DFT results

## gaseous Mn(SiH3)(CO)5⁺, doublet, cation of: pentacarbonyl(silyl)manganese
ωB97X-D3(BJ) results
lowest spin population on any one carbonyl ligand from Hirshfeld analysis: -0.02
maximum Hirshfeld spin population on a single CO ligand: 0.05